Si3Ge (P-4m2) with In on 2.08% of the Ge sites (2.5×10²⁰ cm⁻³), ordered alloy, periodic array of neutral dopants, at the undoped r2SCAN lattice, no spin-orbit coupling
functional: LAK on r2SCAN geometries
remark: not checked against measurements
dopant-induced VB edge shift (host-core reference): 0.113 eV
unfolded spectral weight of the valence band maximum: 76 %
atom-projected weight of In at the valence band edge EV: 6.3 %
CBM shift upon doping, with host-core alignment: 0.023 eV
CBM spectral weight: 99 %
indium character of the conduction band edge: 0.8 %